DFT results

## Mg2PtO4 (Imma), plane: (1 0 0), donors: 5, acceptors: 5, bias: 0.3, permittivity: 2
Kwant, on bands from HSE06 with spin-orbit coupling results
remark: with a chosen permittivity of 2
tunnelling current at a reverse bias of 0.3 V: -1.8 log₁₀ of A/cm²

## AlSiP (#156), donors: 5, acceptors: 5, bias: 0.3
Kwant, on bands from HSE06 with spin-orbit coupling results
remark: or less, for an indirect gap, without phonons
tunnelling current at a reverse bias of 0.3 V: -6 log₁₀ of A/cm²
peak forward tunnelling current: -6 log₁₀ of A/cm²

## ZnInAsSe (Pmn21), donors: 5, acceptors: 5, bias: 0.3
Kwant, on bands from HSE06 with spin-orbit coupling results
tunnelling current at a reverse bias of 0.3 V: 5.73 log₁₀ of A/cm²
tunnelling resistance at zero bias: -5.6 log₁₀ of Ω cm²
peak forward tunnelling current: 4.1 log₁₀ of A/cm²

## silicon disulfide (#136), donors: 5, acceptors: 5, bias: 0.3, permittivity: 11.7
Kwant, on bands from HSE06 with spin-orbit coupling results
remark: with a chosen permittivity of 11.7
tunnelling current at a reverse bias of 0.3 V: 5 log₁₀ of A/cm²
tunnelling resistance at zero bias: -4.6 log₁₀ of Ω cm²
peak forward tunnelling current: 2.9 log₁₀ of A/cm²

## Ag<sub>3</sub>Mg<sub>2</sub>SbO<sub>6</sub> (#167), plane: (0 0 1), donors: 10, acceptors: 10, bias: 0.3, permittivity: 2
Kwant, on bands from HSE06 with spin-orbit coupling results
remark: with a chosen permittivity of 2
tunnelling current at a reverse bias of 0.3 V: 2.6 log₁₀ of A/cm²
tunnelling resistance at zero bias: -1.4 log₁₀ of Ω cm²
peak forward tunnelling current: -0.6 log₁₀ of A/cm²

## Mg2GaSbN4 (Pc), donors: 5, acceptors: 5, bias: 0.3
Kwant, on bands from HSE06 with spin-orbit coupling results
tunnelling current at a reverse bias of 0.3 V: -2.1 log₁₀ of A/cm²
tunnelling resistance at zero bias: 3.2 log₁₀ of Ω cm²
peak forward tunnelling current: -5 log₁₀ of A/cm²

## BiPtSbO6 (P-31c)
Kwant, on bands from HSE06 with spin-orbit coupling results
remark: or less
tunnelling current at a reverse bias of 0.3 V: -6 log₁₀ of A/cm²

## Rb5CuO2S (P4/mmm), plane: (1 0 0), donors: 25, acceptors: 25, bias: 0.3, share: 20, permittivity: 23.9
Kwant, on bands from HSE06's form (at 20% exact exchange) with spin-orbit coupling results
remark: with a chosen permittivity of 23.9
tunnelling current at a reverse bias of 0.3 V: -1.9 log₁₀ of A/cm²
tunnelling resistance at zero bias: 3.7 log₁₀ of Ω cm²
peak forward tunnelling current: -5.8 log₁₀ of A/cm²

## kyawthuite (bismuth antimonate) (#15)
Kwant, on bands from HSE06 with spin-orbit coupling results
remark: or less, for an indirect gap, without phonons
tunnelling current at a reverse bias of 0.3 V: -6 log₁₀ of A/cm²

## K2PbO2 (P-1)
Kwant, on bands from HSE06 with spin-orbit coupling results
tunnelling current at a reverse bias of 0.3 V: -4 log₁₀ of A/cm²

## Mg<sub>3</sub>MoN<sub>4</sub> (#31)
Kwant, on bands from HSE06 with spin-orbit coupling results
remark: or less
tunnelling current at a reverse bias of 0.3 V: -6 log₁₀ of A/cm²

## InAsSe (Cmc21), donors: 5, acceptors: 5, bias: 0.3
Kwant, on bands from HSE06 with spin-orbit coupling results
remark: for an indirect gap, without phonons
tunnelling current at a reverse bias of 0.3 V: 0.63 log₁₀ of A/cm²
tunnelling resistance at zero bias: 1.7 log₁₀ of Ω cm²
peak forward tunnelling current: -4 log₁₀ of A/cm²